First-principles data

Formula, Symmetry, Case, Method, Remark, Result
amorphous In-Zn-O with In:Zn = 1:5, -, "Zn atom (bonded to 4 O; 3.12 Å from the defect) at interstitial H (charge -1; as a hydroxyl; nearest metals Zn at 2.4 Å, Zn at 2.4 Å, Zn at 2.5 Å, Zn at 2.6 Å and Zn at 2.6 Å)", HSE06 on r²SCAN geometries, "such values missed their lab check; a learned potential made the glass; it may ionize in a larger cell; metals trap two of the electrons, and in HSE06 such forms are almost never as stable as charge +1; includes a lasting rearrangement of the glass", QCC C_Q for Zn-67 -13.6 MHz
amorphous Ga-Zn-O with Ga:Zn = 5:1, -, "O atom (bonded to 2 Ga and 1 Zn; 3.40 Å from the defect) at interstitial H (charge -1; as H on metal; nearest metals Ga at 1.5 Å, Zn at 2.2 Å, Ga at 2.7 Å, Ga at 3.0 Å and Ga at 3.3 Å)", r²SCAN, such values missed their lab check; a learned potential made the glass; usually not the lowest form at this charge; includes a lasting rearrangement of the glass, nuclear quadrupole coupling constant C_Q of ¹⁷O 4.92 MHz; quadrupolar asymmetry 0.52
dissociation of adsorbed Si₂H₆ into 2 adsorbed SiH₃ on Ru(10-15) at an O precoverage of 8.9 nm⁻², -, 1.35 nm² cell, harmonic transition-state theory on r²SCAN+rVV10//rev-vdW-DF2, "the same calculation in rev-vdW-DF2 missed its lab check on clean surfaces' barriers; it may split as it lands; the layer rearranges into a higher form than its reference, and a lower one may exist; the search may have missed a lower arrangement of the layer", log₁₀ of the forward rate constant kf (s⁻¹) at 200 °C 7.5; log₁₀ of the forward rate constant kf (s⁻¹) at 300 °C 8.5; log₁₀ of the forward rate constant kf (s⁻¹) at 400 °C 9.1
clean (110) surface of Mo, -, "reaction Ti(NMe2)3* → Ti(NMe2)2* + NMe2* (further dissociation; following Ti(NMe2)4 → Ti(NMe2)3* + NMe2*; the grafted Ti is bonded to four Mo of the surface), 1.12 nm² cell", r²SCAN+rVV10, not checked against measurements, ΔE_rxn 0.41 eV
Si4O5N2 on Si(001), -, "Si atom (bonded to 1 P at 2.29 Å and 3 Si at 2.32 to 2.34 Å; bonded to the added P; 2.3 Å into the Si from the interface) at a Si dangling bond (backed by three Si, a model of the Pb1 centre) with P in place of the Si (charge 0; 0.9 Å into the Si from the interface) in a stack", HSE06 ΔSCF, atoms' shifts narrowly missed their lab check; one small model of the interface; the frozen core made Si's shifts 12% too large in test molecules, binding-energy shift of the Si 2p photoemission line from its mean position in the defect-free Si interior 0.02 eV
cation-codoped polar orthorhombic HfO₂ containing La (6.25% of cation sites) and V (6.25% of cation sites), -, "stress-free, one quasi-random Hf28La2V2O64 cell", LDA, not checked against measurements, cell parameter a 5.229 Å; cell parameter b 5.000 Å; unit-cell edge c 5.038 Å
Zn_1 on clean AlN(10-10), -, -, transition-state theory on PBEsol with r²SCAN+rVV10's prefactor, the same calculation in r2SCAN+rVV10 missed its lab check on barriers, hopping rate per path in the easiest direction at 25 °C 2.8e+06 s⁻¹; hopping rate per path in the easiest direction at 100 °C 5.1e+07 s⁻¹; hopping rate per path in the easiest direction at 250 °C 1.4e+09 s⁻¹; hopping rate per path in the easiest direction at 400 °C 9.2e+09 s⁻¹
"SiO₂ (amorphous, 4.1 surface OH per nm²)", -, "C atom (in C2H6NSb; bonded to 3 H and N; one of 2 alike) of the adsorbed product of the step O-H* + O-Sb(NMe2)2* → (O)2Sb(NMe2)* + HNMe2 (earlier: Sb(NMe2)3 binds at O-H and loses NMe2 as HNMe2), coverage 0.69 per nm²", PBEsol ΔSCF on r²SCAN+rVV10 geometries, "its lab check passed, but had no case like this; one small patch, and a learned potential made the glass; the surface is metastable, as it has a lower form; the product may have lower forms; less sure, as electrons probably drifted into a level that the hole pulls down", "C 1s core-level binding energy (CLBE, from the surface's pre-adsorption vacuum level, aligned to one measured peak) 291.17 eV"
H interstitial at the coincidence-site interface between NiSi₂(111) (Si-terminated) and TiN(111) (N-terminated), -, "one solute atom per 0.88 nm², matched at 7:12 surface cells, rotated by 10.9°, TiN strained by -2.8% and -2.8%", PBEsol, "not checked against measurements; an idealized interface, with no sites tried inside the TiN", most negative segregation energy from an interstitial site in bulk NiSi₂ (negative if segregation is favoured) -1.64 eV
normal As-As bond with an extra O atom near the Al₂O₃/GaAs(001) interface with As termination, -, "1.0 Å into the GaAs from interface 1, the upper As-terminated (001) face of GaAs against Al2O3", HSE06, one site in one model; the passivant doesn't stay bonded at the defect; the defect moves or rebonds away from this site, "integrated spin density in charge state +2 0.00 μB; length of the shortest bond formed by the O atom, with Al, charge state +2 1.703 Å; IAO charge of the O atom, charge state +2 -0.89 e"
amorphous SiO₂ with one OH group per six Si atoms (Si₃₆O₇₅H₆ model), -, "reaction Si-OH + CH3OH → Si-OCH3 + H2O of one molecule with one Si-OH bond, at one 1.61 Å bond picked as typical, with the attacked Si bonded to 4 O, and the leaving O to 1 H and 1 Si at an angle of 123° to the bond", r²SCAN+rVV10, not checked against measurements; the glass is a bond-switching model; other bonds change too, energy of the unreacted molecule adjacent to the bond vs. the isolated molecule and guest-free glass -0.72 eV
a shorted capacitor of tetragonal (P4mm) BaTiO3 (001) between Cr(001) electrodes, -, "17 cation planes thick, ending in BaO, bcc Cr strained to fit the film, started as one domain, polarity named as it started", r²SCAN+rVV10, "not checked against measurements; the film split into two opposed domains, so its polarization and field are only means; carriers spilled into the film in r2SCAN+rVV10, so barriers and fields reflect a pinned band edge, not the interface", normal component of the zero-field polarisation for the structure at the film's mid-thickness 5.7 μC/cm2
o-HfO₂, Pca2₁, "substitutional Zr on the Hf site complexed with substitutional Sc on the Hf site (ZrHf–ScHf), charge 0, spin 1/2, about C1 symmetry, nucleus: O with 1 Sc at 2.16 Å and 2 Hf at 2.24 to 2.25 Å, with the most spin", r²SCAN on HSE06 geometries, the electron may be partly the host's own, CQ(¹⁷O) -12.0 MHz; local spin population from Voronoi analysis 0.720 electrons
cleavage of the Si–Si bond in the Si cluster model SiF₃-SiH₂SiH₃ by HF in water, -, "3 further explicit waters, etchant at 1 mol/L, associative path", ωB97M-V/SMD//B3LYP-D4, "this method missed its lab check; B3LYP-D4 and ωB97M-V disagree, so the saddle may be misplaced", Gibbs free energy of activation ΔG‡ at 25 °C for the greatest climb from the reactants or any previously reached minimum 92.3 kJ mol⁻¹; log10 of the per-bond transition state theory rate in s⁻¹ at 25 °C in 1 M etchant -3.4; base-10 logarithm of the second-order rate constant per bond in L/(mol·s) from the Eyring equation at 25 °C and infinite dilution -3.4
Ir(111) with one fcc-bound O atom per four top-layer Ir atoms (2×2 periodicity), -, "Al atom (bonded to 3 N, and to O of the surface) of intact adsorbed Al(NMe2)3, coverage 0.98 per nm²", r²SCAN ΔSCF on r²SCAN+rVV10 geometries, not checked against measurements, "core-level Al 2p3/2 binding-energy shift (relative to Al bonded to 3 N in gaseous Al(NMe2)3, after adding the adsorbate-free surface's work function) 0.21 eV; initial-state part of the Al 2p3/2 shift (relative to Al bonded to 3 N in gaseous Al(NMe2)3, after adding the adsorbate-free surface's work function) 2.21 eV; final-state (screening) part of the Al 2p3/2 shift (relative to Al bonded to 3 N in gaseous Al(NMe2)3, after adding the adsorbate-free surface's work function) -2.00 eV"
CuAl₂, I4/mcm, "random distribution of In on the Al sublattice, 24.8 per 100 lattice sites, or 37% of the Al sites", r²SCAN on PBEsol geometries, -, N(EF) 0.30 states/(eV atom)
a 5-atom Zn cluster on bare TaC(100), -, lowest heaped or upright form, r²SCAN+rVV10, -, shortest Zn-Zn distance in the cluster 2.49 Å; min. distance to a surface carbon atom 2.07 Å; overall charge state of the cluster from Bader charge analysis 0.44 e; cluster net spin magnetic moment from Hirshfeld analysis 0.0 μB; energy to detach the cluster from the support with its shape held frozen (positive if bound) 5.57 eV
TiSi₂, Cmcm, "Nᵢ migration, in the fastest direction, along [001], under 1 bar each of NH3 and H2, as if the solution stayed dilute and no compound formed", r²SCAN+rVV10 + harmonic transition-state theory on rescaled r²SCAN geometries and vibrations, not checked against measurements; an unconverged hop may be higher, common logarithm of the permeability coefficient in atoms per metre per second at 100 °C -14.3; common logarithm of the permeability coefficient in atoms per metre per second at 400 °C 2.6; common logarithm of the permeability coefficient in atoms per metre per second at 800 °C 10.7
reaction ScCp3* → Sc(cyclo[CCHCHCHCH])Cp2* + H* on Al/Sc-terminated Al3Sc(111) precovered with 3.4 C2H5 per nm², -, 2.03 nm² cell, harmonic transition-state theory on RPBE//rev-vdW-DF2, "the layer rearranges into a higher form than its reference, and a lower one may exist; the surface itself rearranges; may be too fast, as any rise to the separated fragments isn't counted; the reactant is unbound in this method, so this means little", log₁₀ of the forward rate constant kf (s⁻¹) at 200 °C 0.4; log₁₀ of the forward rate constant kf (s⁻¹) at 300 °C 2.6; log₁₀ of the forward rate constant kf (s⁻¹) at 400 °C 4.2
"one adsorbed Zn atom at a B-type step (triangular, {111}-like step face) on Zn(0001)", -, -, transition-state theory on RPBE with r²SCAN+rVV10's prefactor, "the same calculation in r2SCAN+rVV10 missed its lab check on barriers; the prefactor is assumed, and may be tenfold off", single-path rate of adatom descent at the step via atomic exchange at 25 °C 9.4e+08 s⁻¹; single-path rate of adatom descent at the step via atomic exchange at 100 °C 3.6e+09 s⁻¹; single-path rate of adatom descent at the step via atomic exchange at 250 °C 1.6e+10 s⁻¹
amorphous-phase HfOF₂, -, "reaction Hf* + NH3(g) → Hf(NH3)* at a top Hf atom (originally bonded to 6 F), 1.39 nm² cell", ωB97M-V//r²SCAN+rVV10, not checked against measurements; a state may be metastable; one site of one small amorphous model, ΔE_uptake of the ligand -1.41 eV
2H-MoTe2 (P63/mmc) with Re on 2% of the Mo sites (2.6×10²⁰ cm⁻³), -, "bulk layered crystal, periodic array of neutral dopants, at the undoped r2SCAN+rVV10 lattice, site symmetry mm2, no spin-orbit coupling", r²SCAN on r²SCAN+rVV10 geometries, "not checked against measurements; another form is close in energy, and other methods may prefer it", magnetic moment per impurity atom 1 μB; on-site magnetic moment of rhenium 0.48 μB; magnetic moment on the atoms neighboring Re 0.01 μB
diffusion of the pair of substitutional P and a vacancy on Al sites along the coincidence interface of Al3Sc(111) with Ta-terminated WC-type TaN(0001), -, "matched at 1:4 surface cells, rotated by 0°, TaN strained by -1.6% and -1.6%", PBEsol, the same calculation in r2SCAN missed its lab check; an idealized interface, segregation energy relative to the same defect in bulk Al₃Sc (negative = favourable) -0.13 eV
NiAl, Pm-3m, "V migration by the vacancy mechanism, on Al's site, paired with a vacancy of Al", RPBE on r²SCAN geometries, the same calculation in r2SCAN missed its lab check, Q at fixed vacancy concentration 1.90 eV
amorphous In-Ga oxide (In:Ga = 1:2), -, "O atom (bonded to 2 In and 2 Ga; 2.44 Å from the defect) at an O vacancy (charge 0; the missing O was bonded to 1 In and 2 Ga; nearest metals Ga at 1.5 Å, In at 1.5 Å, Ga at 2.5 Å, Ga at 3.3 Å and In at 3.4 Å)", HSE06 on r²SCAN geometries, such values missed their lab check; a learned potential made the glass, nuclear quadrupole coupling constant C_Q of ¹⁷O 2.89 MHz
amorphous SiO2 on amorphous InGaZnO4, -, "O vacancy with added 2 H (charge +4; 6.0 Å into the amorphous InGaZnO4 from the interface; nearest its centre are O at 2.0 Å, O at 2.2 Å and H at 2.3 Å) in a stack", PBEsol on HSE06 geometries, atoms' shifts narrowly missed their lab check; one small model of the interface; includes a wider rearrangement of the stack; an unsure alignment; the passivant doesn't stay bonded at the defect, "defect-induced O 1s BE shift in the initial-state approximation (one atom, 5.1 Å from the defect center) 0.39 eV; defect-induced Ga 2p BE shift in the initial-state approximation (one atom, 5.4 Å from the defect center) 0.38 eV"
α-As2Te3, C2/m, "Ir on As's site, on the 4i site with 6 Te neighbours at a mean 2.87 Å, in the growth that favours it most, with chemical potentials relative to the elements of -1.91 eV for Ir and -0.02 eV for As", r²SCAN+rVV10 with HSE06 band edges, a lower state may be missing; not checked against measurements, charge-state 0 formation energy (EF at the VB maximum) 1.08 eV; charge-state -2 formation energy (EF at the VB maximum) 2.67 eV; formation energy with the Fermi level at midgap 1.08 eV
(CH₃)₂NNH₂* → CH₃N(CH₂)NH₂* + H* on Rh(111) precovered with 1.3 hfac nm⁻², -, "1.57 nm² cell, hfac: hexafluoroacetylacetonate", optB88-vdW//rev-vdW-DF2, the same calculation in rev-vdW-DF2 missed its lab check on clean surfaces' barriers; any barrier to entering the layer is left out, "transition-state level on the energy profile, with the gas-phase reactant as zero -1.50 eV"
GaAs, F-43m, "Au_Ga at the As core of the perfect 60° dislocation, Burgers vector 1/2⟨110⟩, line along ⟨110⟩, glide plane (111), core structure: glide set, with a 5/7 ring and a single period, one defect per 16.0 Å of line", HSE06 on r²SCAN geometries, the same calculation in r2SCAN missed its lab check in Si, "defect–dislocation binding energy at midgap EF, q = 0 at the core and q = -1 in the bulk, positive for attraction 1.25 eV; dislocation binding energy of the defect with charge +1, positive if attractive 1.95 eV; dislocation binding energy of the defect with charge 0, positive if attractive 1.57 eV; dislocation binding energy of the defect with charge -2, positive if attractive 0.78 eV"
alpha-Ga₂O₃, -, Ag interstitial defect (Agᵢ), r²SCAN, -, "closest silver–oxygen distance, charge state +4 1.97 Å; closest silver–oxygen distance, charge state +3 2.05 Å; closest silver–oxygen distance, charge state +2 2.11 Å; closest silver–oxygen distance, charge state +1 2.20 Å"
β-Si₃N₄(0001) with 6.0 NH₂/nm² and 6.0 NH/nm², -, "band of the skeletal bend at Mo bonded to four N (mixed with the skeletal bend at N bonded to two C and Mo; 2 modes per cell) at the reacting site after the step N-H* + Mo(NtBu)2(NMe2)2 → N-Mo(NtBu)2(NMe2)* + HNMe2, 1.5 nm² cell", PBEsol, "such values missed their lab check in r2SCAN+rVV10; the product may have lower forms; less sure, as it couples to atoms that were held", intensity-weighted centroid of the harmonic frequencies 324 cm^-1
"interstitial H at the MoSi₂(110)/TaN(0001) coincidence interface (tetragonal MoSi₂, N-terminated WC-type TaN)", -, "one solute atom per 0.71 nm², matched at 4:9 surface cells, rotated by 0.1°, TaN strained by 2.8% and 2.5%", PBEsol, "the same calculation in r2SCAN missed its lab check; an idealized interface, with no sites tried inside the TaN; the fracture surfaces are metastable", "Rice-Wang change in work of separation per solute atom, solute on the MoSi₂ fracture surface (negative if embrittling) -0.47 eV"